Relaxed structures from a DFT study of interstitial O near the interface of amorphous Al2O3 on bixbyite In2O3(001)

They can include metastable forms and reference structures, such as a clean host or a free molecule. Learned potentials proposed many of the starting structures, and made any amorphous part.

A periodic cell (Al44In48O139, charge -1, net moment 1 μB), relaxed in r2SCAN:
231
Lattice="10.1571 0 0 0 10.1571 0 0 0 26.5713" pbc="T T T"
O 6.395 3.945 0.193
O 1.913 4.509 0.259
O 3.836 9.477 0.369
In 2.639 7.759 0.938
In 0.035 4.968 1.049
In 0.181 9.827 1.042
In 7.837 2.67 1.114
In 7.561 7.753 1.114
In 5.258 0.567 1.249
In 2.659 2.783 1.223
In 5.325 5.408 1.272
O 9.284 1.23 2.096
O 1.155 6.426 2.138
O 6.276 9.086 2.138
O 4.148 4.028 2.243
O 3.973 6.784 2.34
O 1.681 9.165 2.417
O 3.627 1.337 2.55
O 8.707 4.128 2.477
O 6.771 6.336 2.531
O 9.036 8.649 2.461
O 6.472 1.722 2.639
O 1.339 3.623 2.684
In 7.799 0.105 3.318
In 2.616 5.238 3.307
In 0.447 7.76 3.639
In 9.944 2.665 3.672
In 5.489 7.75 3.663
In 4.882 2.672 3.76
In 2.632 0.147 3.985
In 7.768 5.219 4.055
O 1.319 1.697 4.835
O 6.414 3.672 4.827
O 9.082 6.805 4.806
O 3.978 8.719 4.759
O 8.714 1.26 4.869
O 3.626 4.137 4.915
O 1.703 6.353 4.88
O 6.765 9.181 4.859
O 6.293 6.432 5.243
O 1.223 9.102 5.214
O 4.07 1.327 5.282
O 9.181 4.025 5.26
In 0.129 0.49 6.222
In 2.66 2.699 6.225
In 7.752 2.687 6.227
In 5.195 4.891 6.24
In 0.135 5.58 6.22
In 2.647 7.771 6.214
In 7.731 7.772 6.211
In 5.205 9.959 6.207
O 6.316 1.354 7.184
O 1.245 4.043 7.206
O 4.077 6.434 7.2
O 9.162 9.112 7.18
O 3.62 9.198 7.545
O 1.698 1.273 7.585
O 9.095 1.722 7.643
O 6.779 4.119 7.559
O 8.712 6.355 7.556
O 6.39 8.745 7.628
O 4.004 3.656 7.678
O 1.317 6.811 7.65
In 7.735 0.159 8.407
In 2.664 5.238 8.437
In 0.484 2.694 8.766
In 5.556 2.699 8.781
In 4.845 7.787 8.755
In 9.932 7.781 8.766
In 2.664 0.159 9.109
In 7.754 5.241 9.095
O 6.404 6.824 9.841
O 6.778 1.276 9.945
O 4.003 1.724 9.928
O 9.102 3.658 9.865
O 1.316 8.752 9.89
O 8.708 9.209 9.941
O 1.701 4.12 9.98
O 3.619 6.379 9.967
O 6.359 4.061 10.306
O 9.179 6.43 10.333
O 4.081 9.147 10.319
O 1.239 1.357 10.358
In 5.185 0.526 11.338
In 2.672 2.673 11.349
In 7.777 2.705 11.286
In 0.128 4.874 11.303
In 5.242 5.606 11.288
In 2.675 7.819 11.31
In 7.715 7.791 11.291
In 0.112 9.991 11.318
O 4.132 4.03 12.157
O 1.223 6.427 12.338
O 6.273 9.129 12.25
O 9.166 1.363 12.377
O 6.414 1.81 12.637
O 8.745 4.116 12.637
O 6.796 6.362 12.614
O 9.089 8.76 12.65
O 1.343 3.644 12.737
O 4.029 6.874 12.689
O 1.686 9.19 12.661
O 3.624 1.291 12.838
In 2.725 5.263 13.374
In 7.661 0.121 13.456
In 0.396 7.736 13.813
In 4.917 2.726 13.872
In 9.991 2.725 13.925
In 5.511 7.732 13.965
In 7.874 5.31 14.157
In 2.582 0.054 14.298
O 3.761 4.191 14.793
O 8.919 6.978 14.889
O 6.989 8.939 14.912
O 4.174 9.031 15.041
O 1.082 1.421 15.063
O 6.711 3.578 15.061
O 8.692 1.125 15.194
O 5.824 1.214 15.191
O 2.191 6.31 15.22
O 9.339 4.161 15.338
O 6.113 6.135 15.277
O 1.115 8.92 15.418
Al 7.263 2.018 15.761
Al 8.006 8.058 15.994
Al 4.807 0.132 16.128
Al 10.155 0.172 16.088
O 3.365 1.169 16.25
Al 6.093 4.734 16.3
Al 3.074 4.927 16.275
O 1.592 3.891 16.412
Al 1.94 2.113 16.71
Al 1.739 7.297 16.657
Al 0.026 4.76 16.757
O 9.17 9.05 16.928
O 4.651 4.101 17.088
O 0.173 6.504 17.187
O 7.513 4.851 17.42
O 7.083 7.594 17.416
O 0.649 1.102 17.502
O 7.265 2.107 17.5
O 2.896 6.132 17.622
O 5.615 9.922 17.639
O 1.533 8.52 17.97
Al 9.943 8.084 18.337
O 2.486 2.806 18.442
O 9.779 3.931 18.357
Al 7.579 6.277 18.464
Al 4.203 3.247 18.556
Al 8.008 3.382 18.556
Al 6.57 0.896 18.714
Al 5.918 8.347 18.671
O 4.183 8.021 19.017
Al 0.824 0.73 19.232
Al 2.629 8.739 19.347
O 5.067 1.886 19.378
Al 1.136 3.598 19.362
Al 3.356 6.236 19.401
O 8.953 6.917 19.432
O 6.249 6.692 19.494
O 4.309 4.613 19.634
O 6.972 9.537 19.627
O 9.859 9.521 19.571
O 2.52 0.312 19.672
O 6.904 4.085 19.737
O 7.833 1.797 19.863
O 0.374 2.186 20.159
O 2.055 7.338 20.236
O 1.93 4.875 20.274
Al 5.929 5.419 20.677
Al 8.432 9.684 20.668
Al 3.926 1.042 20.788
Al 6.45 2.68 20.888
Al 8.669 6.721 21.246
O 4.157 6.231 21.256
Al 3.658 4.3 21.416
Al 9.212 2.308 21.453
O 3.088 2.514 21.505
O 5.553 1.278 21.689
Al 1.736 6.216 21.652
O 5.426 4.004 21.808
O 7.355 5.696 21.783
O 8.293 8.341 21.818
O 3.603 9.597 21.756
O 9.154 0.593 21.945
O 5.817 8.184 21.871
O 10.131 6.073 21.991
O 7.727 2.967 22.101
Al 4.092 7.807 22.213
O 0.114 3.389 22.448
O 2.472 4.686 22.74
Al 1.792 2.876 22.795
O 2.421 7.423 22.848
O 1.448 1.013 22.975
Al 6.938 4.247 23.1
Al 2.884 0.025 23.218
Al 6.971 8.322 23.182
Al 10.108 0.115 23.368
Al 5.729 1.189 23.436
Al 9.981 4.941 23.39
O 5.002 7.788 23.817
O 6.922 10.041 23.917
O 0.111 8.622 23.957
O 4.104 0.932 24.113
O 6.15 2.728 24.17
O 8.441 4.697 24.167
O 6.106 5.399 24.183
O 7.92 7.431 24.396
Al 1.756 7.728 24.516
O 1.576 3.192 24.585
O 0.827 5.919 24.566
O 2.471 9.378 24.684
O 9.441 1.073 24.765
Al 4.794 6.347 24.936
Al 2.294 4.891 25.142
Al 7.492 5.868 25.199
Al 7.883 0.344 25.349
O 4.081 4.581 25.324
Al 9.434 7.803 25.36
O 3.073 6.791 25.506
Al 0.424 2.256 25.558
Al 5.236 3.253 25.574
Al 3.22 0.475 25.75
O 6.021 6.705 26.326
O 0.839 8.103 26.343
O 8.579 9.155 26.3
O 4.181 1.998 26.436
O 6.909 1.14 26.522
O 1.558 1.189 26.524
O 8.771 6.36 26.512
O 9.547 3.217 26.563

A periodic cell (Al44In48O139, charge -2), relaxed in r2SCAN:
231
Lattice="10.1571 0 0 0 10.1571 0 0 0 26.5713" pbc="T T T"
O 6.659 4.155 0.09
O 1.858 4.875 0.254
In 2.801 2.976 0.942
In 10.061 4.903 0.961
In 2.266 7.21 0.961
In 7.807 2.635 1.105
In 5.204 5.359 1.114
In 0.189 9.753 1.063
In 5.249 0.498 1.222
In 7.553 7.72 1.172
O 9.275 1.163 2.111
O 6.235 9.044 2.18
O 4.199 3.949 2.268
O 0.893 6.239 2.306
O 3.838 6.646 2.311
O 1.689 8.964 2.378
O 1.416 3.468 2.533
O 8.705 4.061 2.471
O 6.676 6.254 2.503
O 9.008 8.608 2.499
O 3.691 1.162 2.583
O 6.489 1.695 2.628
In 7.768 0.077 3.33
In 2.562 5.081 3.349
In 9.986 2.6 3.603
In 5.426 7.659 3.634
In 4.86 2.56 3.749
In 0.394 7.713 3.704
In 2.624 0.048 3.943
In 7.725 5.154 4.021
O 1.317 1.64 4.821
O 6.387 3.604 4.83
O 9.033 6.739 4.83
O 3.962 8.628 4.771
O 8.714 1.213 4.872
O 3.601 4.048 4.932
O 1.691 6.274 4.913
O 6.742 9.125 4.868
O 9.185 3.968 5.222
O 6.262 6.371 5.234
O 1.216 9.053 5.218
O 4.05 1.257 5.322
In 0.115 0.454 6.212
In 2.651 2.624 6.238
In 7.752 2.642 6.206
In 5.18 4.826 6.232
In 0.107 5.514 6.227
In 2.639 7.706 6.222
In 7.697 7.719 6.21
In 5.197 9.9 6.205
O 6.315 1.308 7.185
O 1.236 3.991 7.217
O 4.075 6.378 7.213
O 9.15 9.071 7.178
O 1.677 1.221 7.595
O 9.088 1.689 7.646
O 6.781 4.078 7.559
O 8.699 6.318 7.566
O 6.38 8.7 7.642
O 3.606 9.143 7.557
O 3.996 3.608 7.689
O 1.303 6.763 7.664
In 7.729 0.125 8.404
In 2.662 5.198 8.442
In 0.47 2.658 8.772
In 5.563 2.665 8.777
In 4.834 7.749 8.764
In 9.927 7.755 8.765
In 2.664 0.13 9.115
In 7.741 5.215 9.1
O 6.783 1.254 9.946
O 4.001 1.703 9.935
O 9.1 3.642 9.872
O 6.402 6.808 9.856
O 1.311 8.73 9.898
O 8.709 9.19 9.949
O 1.692 4.097 9.987
O 3.609 6.356 9.982
O 6.351 4.043 10.314
O 9.173 6.413 10.335
O 4.084 9.131 10.33
O 1.24 1.337 10.367
In 5.188 0.517 11.344
In 2.669 2.666 11.349
In 7.782 2.694 11.291
In 0.129 4.87 11.307
In 5.249 5.604 11.306
In 2.67 7.812 11.322
In 7.722 7.779 11.306
In 0.114 9.97 11.332
O 4.119 4.037 12.159
O 1.214 6.433 12.344
O 6.28 9.126 12.264
O 9.175 1.358 12.38
O 6.415 1.806 12.626
O 8.751 4.119 12.645
O 6.805 6.361 12.627
O 1.355 3.65 12.746
O 4.033 6.884 12.7
O 9.1 8.743 12.671
O 1.695 9.193 12.679
O 3.619 1.314 12.847
In 2.711 5.282 13.385
In 7.675 0.117 13.468
In 4.923 2.772 13.844
In 9.992 2.745 13.933
In 0.422 7.737 13.867
In 5.499 7.766 13.983
In 7.906 5.345 14.179
In 2.566 0.101 14.313
O 3.833 4.299 14.798
O 8.93 7.004 14.943
O 6.987 8.957 14.933
O 6.714 3.634 14.99
O 1.087 1.478 15.096
O 4.173 9.103 15.053
O 8.691 1.165 15.18
O 5.814 1.285 15.163
O 2.138 6.382 15.206
O 9.396 4.202 15.344
O 6.119 6.202 15.288
O 1.116 8.989 15.434
Al 7.266 2.084 15.723
Al 7.973 8.062 16.043
Al 4.805 0.221 16.127
Al 10.151 0.221 16.116
O 3.36 1.243 16.302
Al 6.092 4.764 16.264
Al 3.128 5.01 16.28
O 1.652 3.978 16.425
Al 1.782 7.377 16.688
Al 1.931 2.192 16.759
Al 0.061 4.822 16.782
O 9.151 9.093 16.929
O 4.67 4.136 17.116
O 0.244 6.553 17.249
O 7.555 4.917 17.288
O 7.287 2.256 17.439
O 0.618 1.181 17.529
O 3.107 6.309 17.543
O 7.102 7.615 17.503
O 5.722 10.063 17.573
O 1.492 8.607 17.979
Al 9.887 8.122 18.336
O 9.847 4.021 18.398
O 2.442 2.907 18.506
Al 4.161 3.327 18.604
Al 8.044 3.52 18.551
Al 7.415 6.173 18.568
Al 6.586 1.067 18.664
Al 5.988 8.535 18.656
O 4.225 8.358 18.898
Al 0.793 0.808 19.263
Al 3.88 6.513 19.252
O 5.863 6.695 19.333
Al 2.627 8.851 19.311
O 5.041 1.963 19.384
Al 1.157 3.685 19.507
O 8.814 7.01 19.461
O 9.873 9.564 19.605
O 7.078 9.714 19.553
O 2.478 0.404 19.689
O 7.197 4.627 19.662
O 4.247 4.69 19.669
O 7.689 2.078 19.761
O 2.274 7.295 20.064
O 0.346 2.257 20.218
O 1.899 4.77 20.701
Al 8.44 9.704 20.698
Al 3.945 1.078 20.812
Al 5.93 5.548 20.758
Al 6.507 2.654 20.994
Al 8.652 6.813 21.276
O 4.274 6.221 21.399
Al 3.676 4.355 21.543
Al 1.721 6.412 21.472
Al 9.417 2.412 21.646
O 3.134 2.511 21.575
O 5.875 8.287 21.614
O 5.602 1.285 21.715
O 5.548 4.011 21.72
O 3.596 9.622 21.714
O 9.133 0.684 21.938
O 7.3 5.879 21.892
O 10.144 6.145 21.941
O 8.38 8.424 21.881
O 7.891 3.143 22.027
Al 4.295 7.855 22.24
O 0.318 3.427 22.662
O 2.457 7.431 22.762
O 1.417 0.971 23.019
Al 2.005 2.821 23.048
Al 7.04 4.364 23.043
Al 6.818 8.348 23.09
O 2.947 4.419 23.229
Al 2.851 10.118 23.183
Al 10.056 0.068 23.348
Al 10.034 5.025 23.379
Al 5.676 1.164 23.478
O 5.076 8.041 23.886
O 0.089 8.576 23.944
O 6.9 10.062 23.914
O 4.024 0.93 24.078
O 6.243 2.687 24.099
O 8.476 4.84 24.126
O 6.031 5.196 24.291
O 7.806 7.468 24.371
Al 1.715 7.644 24.444
O 0.981 5.883 24.46
O 2.481 9.266 24.641
O 9.4 1.028 24.732
O 1.701 3.041 24.851
Al 2.507 4.871 25.068
Al 7.377 5.921 25.21
Al 7.847 0.333 25.345
Al 5.565 3.773 25.266
Al 9.326 7.825 25.332
O 3.116 6.821 25.521
Al 4.634 7.776 25.523
Al 0.426 2.094 25.597
Al 3.205 0.354 25.737
O 4.054 4.309 25.941
O 0.756 7.991 26.306
O 8.55 9.155 26.32
O 5.985 6.92 26.384
O 1.488 0.944 26.515
O 6.907 1.133 26.533
O 4.066 1.694 26.543
O 8.709 6.367 26.477
O 9.561 3.106 26.562
O 4.195 9.188 26.552

A periodic cell (Al44In48O139, charge -2), relaxed in r2SCAN:
231
Lattice="10.1571 0 0 0 10.1571 0 0 0 26.5713" pbc="T T T"
O 6.603 4.053 0.072
O 1.98 4.591 0.194
O 3.597 9.352 0.55
In 2.511 7.475 0.94
In 0.085 4.917 1.028
In 7.922 2.69 1.139
In 7.58 7.734 1.126
In 0.237 9.803 1.07
In 5.359 0.594 1.24
In 2.731 2.796 1.165
In 5.331 5.382 1.207
O 9.339 1.216 2.082
O 6.291 9.084 2.121
O 4.229 3.967 2.204
O 1.115 6.365 2.169
O 3.967 6.702 2.295
O 9.067 8.63 2.434
O 1.72 9.077 2.381
O 3.695 1.294 2.489
O 8.771 4.132 2.466
O 6.771 6.308 2.49
O 6.553 1.739 2.619
O 1.392 3.592 2.612
In 7.845 0.092 3.334
In 2.655 5.182 3.34
In 5.5 7.726 3.65
In 10.005 2.656 3.678
In 0.46 7.743 3.671
In 4.932 2.642 3.76
In 2.676 0.117 3.945
In 7.791 5.21 4.044
O 3.997 8.695 4.734
O 1.374 1.679 4.804
O 6.452 3.66 4.817
O 9.094 6.791 4.799
O 6.788 9.166 4.839
O 8.761 1.251 4.861
O 3.668 4.105 4.898
O 1.728 6.329 4.875
O 4.103 1.306 5.249
O 9.223 4.012 5.237
O 6.316 6.42 5.215
O 1.254 9.094 5.191
In 0.167 0.477 6.219
In 2.698 2.675 6.225
In 7.788 2.682 6.224
In 5.229 4.887 6.238
In 0.159 5.563 6.228
In 2.675 7.761 6.211
In 7.751 7.762 6.209
In 5.234 9.95 6.198
O 6.338 1.352 7.178
O 1.278 4.03 7.207
O 4.109 6.428 7.198
O 9.19 9.105 7.176
O 3.648 9.198 7.537
O 1.721 1.267 7.577
O 9.122 1.72 7.64
O 6.809 4.116 7.558
O 8.74 6.348 7.553
O 6.419 8.74 7.622
O 4.03 3.649 7.67
O 1.349 6.804 7.651
In 7.76 0.159 8.397
In 2.694 5.233 8.436
In 4.871 7.788 8.746
In 0.503 2.698 8.76
In 5.582 2.699 8.772
In 9.962 7.781 8.756
In 2.691 0.165 9.1
In 7.777 5.245 9.09
O 6.427 6.828 9.845
O 4.024 1.742 9.946
O 9.13 3.671 9.88
O 1.335 8.762 9.896
O 8.728 9.219 9.946
O 6.808 1.28 9.95
O 1.724 4.133 10.003
O 3.645 6.376 9.98
O 6.376 4.065 10.32
O 9.202 6.444 10.344
O 4.101 9.153 10.321
O 1.261 1.372 10.362
In 5.209 0.537 11.314
In 2.683 2.692 11.349
In 7.805 2.719 11.276
In 0.156 4.896 11.303
In 5.264 5.619 11.281
In 2.688 7.825 11.293
In 7.734 7.799 11.274
In 0.123 10.006 11.293
O 4.147 4.053 12.196
O 6.285 9.142 12.246
O 9.205 1.387 12.398
O 1.244 6.441 12.362
O 6.442 1.825 12.64
O 6.811 6.383 12.629
O 8.779 4.133 12.667
O 4.034 6.902 12.706
O 9.095 8.779 12.66
O 1.681 9.203 12.671
O 1.395 3.668 12.8
O 3.63 1.333 12.874
In 7.691 0.151 13.415
In 2.753 5.296 13.398
In 4.944 2.785 13.825
In 0.404 7.758 13.798
In 10.006 2.756 13.93
In 5.516 7.786 13.926
In 7.901 5.342 14.161
In 2.551 0.095 14.265
O 3.948 4.379 14.856
O 8.943 7.004 14.924
O 6.975 9.009 14.889
O 4.145 9.098 15.036
O 1.084 1.449 15.128
O 6.743 3.612 15.067
O 8.692 1.148 15.218
O 5.792 1.313 15.205
O 6.145 6.219 15.288
O 2.122 6.314 15.264
O 9.373 4.184 15.39
O 1.111 8.934 15.457
Al 7.266 2.041 15.775
Al 7.985 8.104 15.937
Al 4.76 0.226 16.08
Al 10.136 0.207 16.107
Al 5.977 4.757 16.203
Al 3.099 5.008 16.303
O 3.354 1.241 16.374
O 1.657 3.934 16.462
Al 1.714 7.389 16.653
Al 1.902 2.138 16.773
Al 0.098 4.819 16.758
O 9.124 9.084 16.926
O 4.64 4.116 17.174
O 0.191 6.543 17.264
O 7.446 4.903 17.361
O 7.042 7.663 17.357
O 7.332 2.11 17.544
O 5.64 9.994 17.526
O 0.594 1.125 17.56
O 3.039 6.274 17.604
O 1.435 8.591 18.002
Al 9.839 8.13 18.335
Al 8.008 3.53 18.395
O 9.782 3.997 18.374
Al 7.45 6.327 18.374
O 2.403 2.824 18.541
Al 5.86 8.444 18.475
Al 4.13 3.227 18.59
Al 6.529 0.88 18.698
O 4.179 8.237 18.959
O 5.934 6.51 19.225
Al 0.716 0.716 19.287
Al 3.785 6.426 19.301
Al 2.57 8.768 19.313
O 4.995 1.832 19.372
O 8.761 6.971 19.419
Al 1.075 3.598 19.474
O 6.815 9.434 19.573
O 9.721 9.518 19.63
O 6.9 3.933 19.689
O 4.192 4.588 19.705
O 2.412 0.293 19.784
O 7.694 1.461 20.018
O 2.178 7.261 20.12
O 0.255 2.185 20.206
O 1.8 4.733 20.614
Al 5.892 5.291 20.591
Al 8.203 9.872 20.659
Al 3.934 1.017 20.765
Al 6.496 2.579 20.899
O 4.37 6.36 21.186
Al 8.494 6.832 21.231
O 3.084 2.438 21.508
Al 3.618 4.222 21.477
Al 1.553 6.311 21.46
Al 9.312 2.294 21.644
O 5.558 1.218 21.712
O 7.25 5.722 21.667
O 5.435 3.933 21.765
O 7.845 8.411 21.791
O 3.727 9.492 21.752
O 9.989 6.171 21.938
O 9.128 0.556 22.029
O 7.785 3.004 22.063
Al 3.995 7.734 22.215
O 0.219 3.401 22.571
O 2.348 7.323 22.741
O 1.449 0.943 22.915
Al 1.906 2.814 22.919
O 2.794 4.486 23.039
Al 6.903 4.235 23.071
Al 2.9 -0.001 23.163
Al 10.134 0.053 23.39
Al 9.936 4.981 23.364
Al 6.916 8.312 23.358
Al 5.697 1.194 23.463
O 5.206 7.761 23.501
O 0.098 8.546 23.908
O 4.033 1.009 24.026
O 6.874 10.039 23.981
O 6.162 2.736 24.131
O 8.407 4.685 24.113
O 6.096 5.401 24.125
O 7.932 7.358 24.403
O 0.878 5.839 24.465
Al 1.738 7.652 24.481
O 2.534 9.295 24.599
O 1.704 3.03 24.683
O 9.488 1.026 24.765
Al 4.852 6.369 24.907
Al 2.424 4.799 25.019
Al 7.466 5.758 25.269
O 3.136 6.758 25.316
Al 7.919 0.352 25.376
Al 9.421 7.753 25.369
O 4.213 4.585 25.52
Al 0.488 2.167 25.598
Al 5.353 3.234 25.616
Al 3.321 0.408 25.698
O 4.769 9.441 26.134
O 0.868 7.994 26.244
O 6.05 6.718 26.272
O 8.604 9.136 26.281
O 4.259 1.961 26.416
O 1.625 1.089 26.516
O 6.981 1.255 26.48
O 9.617 3.183 26.532
O 8.792 6.32 26.5

A periodic cell (Al44In48O139, charge -1, net moment 1 μB), relaxed in r2SCAN:
231
Lattice="10.1571 0 0 0 10.1571 0 0 0 26.5713" pbc="T T T"
O 1.367 1.298 0.188
O 6.51 3.901 0.211
O 1.916 4.635 0.326
O 3.763 9.297 0.58
In 2.724 2.73 1.093
In 0.021 4.958 1.059
In 5.2 5.313 1.08
In 2.528 7.637 1.06
In 0.217 9.911 1.106
In 7.891 2.657 1.171
In 7.602 7.707 1.175
In 5.294 0.488 1.351
O 9.252 1.242 2.183
O 4.155 3.933 2.22
O 1.085 6.405 2.211
O 6.305 9.035 2.188
O 3.936 6.668 2.33
O 8.749 4.126 2.512
O 6.704 6.252 2.508
O 9.047 8.65 2.492
O 1.646 9.13 2.471
O 3.646 1.284 2.552
O 6.488 1.684 2.688
O 1.373 3.547 2.655
In 2.596 5.148 3.299
In 7.807 0.082 3.378
In 5.465 7.659 3.64
In 9.976 2.662 3.697
In 0.421 7.747 3.7
In 4.876 2.641 3.758
In 2.637 0.126 3.991
In 7.734 5.191 4.041
O 3.979 8.671 4.745
O 6.405 3.638 4.845
O 9.056 6.775 4.825
O 8.725 1.235 4.92
O 1.325 1.668 4.86
O 3.624 4.102 4.922
O 1.7 6.305 4.895
O 6.756 9.141 4.882
O 4.067 1.295 5.296
O 9.17 4.004 5.277
O 6.279 6.401 5.256
O 1.23 9.079 5.251
In 0.129 0.468 6.244
In 2.662 2.672 6.232
In 7.75 2.665 6.235
In 5.188 4.859 6.24
In 0.126 5.553 6.223
In 2.652 7.732 6.207
In 7.713 7.741 6.221
In 5.205 9.924 6.198
O 6.306 1.33 7.193
O 1.241 4.02 7.217
O 4.075 6.407 7.21
O 9.151 9.09 7.191
O 3.615 9.172 7.545
O 1.692 1.259 7.602
O 6.772 4.097 7.572
O 8.707 6.335 7.568
O 6.384 8.723 7.645
O 9.087 1.703 7.674
O 3.995 3.635 7.689
O 1.312 6.789 7.661
In 7.723 0.142 8.405
In 2.657 5.221 8.435
In 0.475 2.684 8.769
In 5.551 2.681 8.776
In 4.834 7.771 8.751
In 9.927 7.766 8.759
In 2.663 0.146 9.104
In 7.742 5.23 9.095
O 6.393 6.814 9.844
O 3.994 1.718 9.934
O 9.096 3.657 9.873
O 1.306 8.747 9.889
O 8.701 9.203 9.944
O 6.771 1.265 9.953
O 1.692 4.116 9.991
O 3.607 6.368 9.972
O 6.345 4.052 10.313
O 9.169 6.428 10.34
O 4.071 9.14 10.322
O 1.235 1.352 10.367
In 5.173 0.527 11.329
In 2.659 2.674 11.345
In 7.765 2.705 11.276
In 0.118 4.875 11.298
In 5.23 5.604 11.281
In 2.662 7.815 11.298
In 7.708 7.789 11.28
In 0.1 9.988 11.302
O 4.118 4.032 12.161
O 6.264 9.132 12.237
O 1.211 6.43 12.336
O 9.161 1.37 12.371
O 6.404 1.816 12.638
O 8.73 4.12 12.637
O 6.782 6.37 12.609
O 9.079 8.768 12.647
O 1.337 3.65 12.749
O 4.013 6.879 12.685
O 1.67 9.19 12.66
O 3.608 1.306 12.844
In 7.659 0.137 13.426
In 2.712 5.273 13.367
In 0.393 7.747 13.803
In 4.906 2.75 13.852
In 9.967 2.739 13.913
In 5.496 7.759 13.934
In 7.858 5.327 14.145
In 2.55 0.073 14.279
O 3.795 4.256 14.796
O 8.906 6.999 14.871
O 6.968 8.977 14.883
O 4.147 9.056 15.007
O 1.055 1.435 15.068
O 6.703 3.596 15.071
O 8.669 1.151 15.191
O 5.787 1.26 15.198
O 2.141 6.325 15.224
O 9.329 4.187 15.327
O 6.087 6.168 15.256
O 1.097 8.933 15.432
Al 7.239 2.027 15.771
Al 8 8.101 15.946
Al 4.766 0.158 16.091
Al 10.131 0.208 16.085
O 3.331 1.188 16.26
Al 6.037 4.764 16.261
Al 3.057 4.96 16.265
O 1.594 3.907 16.388
Al 1.906 2.128 16.709
Al 0.048 4.805 16.708
Al 1.689 7.336 16.653
O 9.139 9.092 16.912
O 4.626 4.122 17.097
O 0.128 6.536 17.177
O 7.474 4.898 17.382
O 7.074 7.63 17.353
O 0.61 1.133 17.515
O 7.289 2.105 17.529
O 2.869 6.156 17.618
O 5.593 9.921 17.568
O 1.479 8.537 17.998
O 9.769 3.974 18.307
Al 9.885 8.168 18.345
O 2.434 2.827 18.445
Al 8.01 3.485 18.42
Al 7.599 6.342 18.394
Al 4.159 3.23 18.533
Al 5.872 8.339 18.574
Al 6.506 0.862 18.7
O 4.15 8.052 18.968
Al 0.763 0.778 19.259
O 4.993 1.838 19.31
Al 2.6 8.767 19.344
Al 1.097 3.64 19.351
Al 3.372 6.261 19.382
O 6.215 6.644 19.381
O 8.925 6.972 19.425
O 4.291 4.582 19.637
O 6.843 9.466 19.59
O 9.767 9.588 19.572
O 2.455 0.332 19.702
O 6.95 3.992 19.713
O 7.745 1.537 19.977
O 0.31 2.259 20.18
O 1.894 4.908 20.262
O 2.101 7.356 20.268
Al 5.941 5.39 20.596
Al 8.29 9.911 20.618
Al 3.954 1.06 20.733
Al 6.551 2.659 20.903
O 4.294 6.311 21.147
Al 8.611 6.81 21.234
Al 3.702 4.254 21.402
O 3.125 2.495 21.512
O 5.604 1.288 21.64
Al 9.304 2.355 21.613
Al 1.69 6.191 21.642
O 7.295 5.775 21.737
O 8.037 8.437 21.73
O 3.705 9.562 21.671
O 5.465 4.015 21.784
O 9.217 0.613 21.986
O 10.076 6.133 22
O 7.779 3.041 22.119
Al 4.013 7.793 22.088
O 0.189 3.438 22.568
O 2.561 4.686 22.701
O 2.45 7.386 22.806
Al 1.877 2.907 22.886
O 1.52 1.022 22.973
Al 6.855 4.365 23.129
Al 2.958 0.049 23.155
O 5.371 7.92 23.22
Al 7.084 8.434 23.242
Al 0.022 0.135 23.404
Al 5.871 1.267 23.373
Al 9.972 5.007 23.445
O 7.08 10.15 23.865
O 4.275 0.863 23.962
O 0.172 8.63 23.951
O 6.169 2.811 24.147
O 8.386 4.795 24.138
O 6 5.579 24.241
O 7.962 7.49 24.43
O 0.94 5.896 24.537
Al 1.835 7.662 24.516
O 2.661 9.286 24.589
O 1.701 3.178 24.667
O 9.512 1.106 24.77
Al 5.065 7.064 24.923
Al 2.49 4.89 25.236
Al 7.481 5.893 25.256
O 3.302 6.707 25.324
Al 7.971 0.365 25.391
Al 9.505 7.827 25.401
O 5.238 8.896 25.494
Al 0.453 2.3 25.618
Al 3.914 10.128 25.554
Al 5.358 3.046 25.699
O 4.094 4.239 25.785
O 0.972 8.034 26.266
O 8.697 9.188 26.341
O 4.338 1.64 26.39
O 6.178 6.711 26.397
O 6.969 1.17 26.525
O 9.497 3.303 26.495
O 8.843 6.388 26.506
